DFT results

formula & space group & case & method & cleavage energy [J/m²] \\
\hline
WMo2Se6 (tungsten molybdenum selenide) & Cm & sheet, 2-layer-thick film & r2SCAN+D3(BJ) & 0.46 \\